Computed values

| compound | space group | functional | result |
|---|---|---|---|
| anti-Ruddlesden–Popper Ca4As2O | I4/mmm | HSE06 | calculated minimum direct energy gap 2.255 eV |
| In3HfRh8 | P3m1 | HSE06 | N(E) within ~0.4 eV of EF 0.499 states/eV per atom |